{"compound": "MgIr2Ga", "space_group": "Fm-3m", "method": "r2SCAN meta-GGA", "remark": "without LO-TO splitting", "highest optical phonon frequency at Γ [cm⁻¹]": 349}
{"compound": "TaMo6", "space_group": "R-3m", "method": "PET-OMat-S (machine-learned potential)", "remark": "without LO-TO splitting", "highest optical phonon frequency at Γ [cm⁻¹]": 222}
{"compound": "α-Ta2C", "method": "r2SCAN meta-GGA", "remark": "without LO-TO splitting", "highest optical phonon frequency at Γ [cm⁻¹]": 654}
{"compound": "Ca4SSe3", "space_group": "Cmmm", "system": "-1.2% biaxial strain in the (001) plane", "method": "r2SCAN meta-GGA", "remark": "without LO-TO splitting", "highest optical phonon frequency at Γ [cm⁻¹]": 272}
{"compound": "NiPt3", "space_group": "Pm-3m", "system": "on the lattice of TaPt3", "method": "MACE-MPA-0 (machine-learned potential)", "remark": "without LO-TO splitting", "highest optical phonon frequency at Γ [cm⁻¹]": 150}
{"compound": "Y4ZnGe3", "space_group": "P4/mmm", "method": "PET-OMat-S (machine-learned potential)", "remark": "without LO-TO splitting", "highest optical phonon frequency at Γ [cm⁻¹]": 199}
{"compound": "In4AlSb3P2", "space_group": "Cm", "method": "DFT (PBEsol)", "remark": "without LO-TO splitting", "highest optical phonon frequency at Γ [cm⁻¹]": 403}
{"compound": "Ca5VO6", "space_group": "C2/m", "system": "+2% strain applied along the [010] axis", "method": "HSE06 hybrid DFT", "remark": "not the ground state; without LO-TO splitting", "highest optical phonon frequency at Γ [cm⁻¹]": 490}